First-principles data

AcCs<sub>3</sub>Pu<sub>2</sub>Se<sub>6</sub> (space group C2/m, monoclinic)
functional: r2SCAN+rVV10
EFG V<sub>zz</sub> (Ac): 15.4 ×10²¹ V/m²
(V<sub>xx</sub> − V<sub>yy</sub>)/V<sub>zz</sub> at the Ac site: 0.04

AuCaPtSr (space group F-43m, cubic)
functional: r²SCAN
Sr 4d PDOS at E<sub>F</sub> (states/eV/Sr atom): 0.78
Ca 3d PDOS at E<sub>F</sub> (states/eV/Ca atom): 0.48
Pt 5d PDOS at E<sub>F</sub> (states/eV/Pt atom): 0.12
Au 5d PDOS at E<sub>F</sub> (states/eV/Au atom): 0.035

Rb5CuO2Te (space group P4/mmm)
functional: r2SCAN+rVV10
theoretical smallest direct gap: 1.04 eV
theoretical band-gap energy (incl. SOC): 0.98 eV

AgBiP2S6 (space group P-1)
functional: r2SCAN shifted to the HSE06 gap with spin–orbit coupling
index of refraction at 589 nm along a principal axis tilted 39° from b: 3.19
n(589 nm) at 20° from the a axis: 3.36
refractive index (589 nm, 42° from c): 3.41

Ga<sub>2</sub>RhSr<sub>6</sub> (space group P-62m, hexagonal)
functional: r²SCAN
electronic DOS at the Fermi energy: 0.44 per eV per atom

C18H30O2 (space group P-1)
functional: r2SCAN+rVV10
hole effective mass at 4° from [1−10]: 1.9 m_0
hole effective mass at 5° from [110]: 3.3 m_0

Ba<sub>2</sub>KNb<sub>3</sub>O<sub>10</sub> (space group P4/mmm, tetragonal)
functional: r²SCAN
m<sub>e</sub>* (DOS): 0.88 m_0
conduction-band effective DOS at 300 K: 2.1e+19 per cm³
E<sub>CB2</sub> − E<sub>CB1</sub>: 0.47 eV
hole effective mass m<sub>h</sub>*: 2.3 m_0
density of states effective mass of holes: 4.2 m_0
effective valence band density of states (300 K): 2.2e+20 per cm³

Hf<sub>2</sub>NiSi (space group P2<sub>1</sub>/m, monoclinic)
functional: r²SCAN
rigidity modulus: 79.1 GPa
elastic modulus: 203 GPa
Poisson's ratio (μ): 0.29
crystallographic density D<sub>x</sub>: 10.9 g/cc
bulk modulus: 158 GPa
Ranganathan–Ostoja-Starzewski anisotropy index: 1.3

CrMo (space group Pm-3m, cubic)
functional: r²SCAN
mean Bader basin volume V<sub>Bader</sub> of Mo: 16.0 Å3
mean Bader basin volume V<sub>Bader</sub> of Cr: 11.4 Å3

UNi5Ge3 (space group Pnma)
functional: r²SCAN
magnetic moment: 0.00 Bohr magnetons per atom

Ag<sub>6</sub>Au<sub>3</sub>Sn (space group P2<sub>1</sub>/m, monoclinic)
functional: r²SCAN
DOS(E<sub>F</sub>) (with SOC): 0.28 per eV per atom

Fr2K2OI2 (space group I4/mmm)
functional: HSE06
theoretical bandgap: 2.36 eV

ZnGa3Al4 (space group Pmna)
functional: r²SCAN
maximum ρλ over the transport axes: 7.39 ×10⁻¹⁶ Ω m²

K3LaEr2Se6 (space group C2/m)
functional: r2SCAN+rVV10
conduction-band effective mass along b: 0.52 m_0
electron effective mass in a direction tilted 3 degrees from the a axis: 0.53 m_0
m<sub>e</sub>* at 3° from the ab-plane normal: 0.71 m_0

AlP<sub>3</sub>Sr<sub>3</sub> (space group Pnma, orthorhombic)
functional: r2SCAN+rVV10
hydrostatic pressure coefficient of the energy gap: -42.3 meV/GPa
theoretical band-gap deformation potential dE_g/d ln V: 1.99 eV
theoretical volume deformation potential of the minimum direct band gap: 1.99 eV
bulk modulus: 47.2 GPa

silicon diarsenide (SiAs<sub>2</sub>) (space group Pnma, orthorhombic)
functional: r2SCAN+rVV10
in-plane conduction-band effective mass: 0.25 m_0
m<sub>e</sub>* (DOS): 1.3 m_0
conduction-band effective DOS at 300 K: 3.5e+19 per cm³
E<sub>CB2</sub> − E<sub>CB1</sub>: 0.00 eV
hole effective mass m<sub>h</sub>*: 0.40 m_0
m<sub>h</sub>* (∥ layers): 1.4 m_0

NiPt2Zn4 (space group R-3m)
functional: r²SCAN
Ni 3d orbital occupancy per atom: 9.1
occupied Ni 3d band centre relative to E<sub>F</sub>: -1.37 eV
Pt 5d orbital occupancy per atom: 9.4
occupied Pt 5d band centre relative to E<sub>F</sub>: -3.53 eV
Zn 3d orbital occupancy per atom: 10
occupied Zn 3d band centre relative to E<sub>F</sub>: -7.25 eV

C12H17BrO2 (space group P-1)
functional: r2SCAN+rVV10
Br 4p orbital occupancy per atom: 5.1
occupied Br 4p band centre relative to the VBM: -2.07 eV

SrCu4Sn2 (space group I4/mcm)
functional: r²SCAN
DOS(E<sub>F</sub>) (with SOC): 0.29 per eV per atom

ScY<sub>5</sub>Zn<sub>6</sub> (space group Cmmm, orthorhombic)
functional: r²SCAN
reflectance at 450 nm: 48 %
reflectance at 550 nm: 48 %
reflectance at 633 nm: 49 %
reflectance at 650 nm: 49 %

GaRu<sub>2</sub>W (space group Fm-3m, cubic)
functional: r²SCAN
absolute value of the spin moment μ<sub>S</sub> at the Ru site (SOC included): 0.24 μB
net μ<sub>spin</sub> (SOC): 0.57 μB per formula unit

AuGaHf<sub>4</sub>N<sub>2</sub> (space group P-6m2, hexagonal)
functional: r²SCAN
K<sub>0</sub>: 180 GPa

Hf<sub>3</sub>Mo<sub>2</sub>Pd (space group Cmmm, orthorhombic)
functional: r²SCAN
400–700 nm absorption cross section per volume of a sphere in water in the small-particle limit: 15 μm²/μm³
700–1350 nm absorption cross section per volume of a sphere in water in the small-particle limit: 4.7 μm²/μm³

Ba2LaF7 (space group Cm)
functional: r²SCAN
r²SCAN energy gap without spin-orbit interaction: 6.08 eV